Computed values

Calculations on Bi3SbGe2O10 [P1] with r2SCAN+D3(BJ) (remark: doubtful: it includes the strain energy of another functional's geometry) yield an alloy formation enthalpy from the Cmc21 parent compounds Bi2GeO5 and Sb2GeO5 of 3.628 meV per atom.
Calculations on BiSb3Ge2O10 [P1] with MACE-MPA-0 (machine-learned potential) (remark: doubtful: the cell and its end members may not have kept one structure) yield an alloy formation enthalpy from the Cmc21 parent compounds Bi2GeO5 and Sb2GeO5 of -6.429 meV per atom.